periclase (MgO), substitutional tin on the magnesium site, charge +2 by DFT-PBEsol => isotropic on-site force constant of Sn 29.4 eV/Å²